We ran DFT-PBEsol on L10 CoPt (remark: without LO-TO splitting) and found that its highest-frequency Γ mode without LO–TO splitting is 224 cm⁻¹.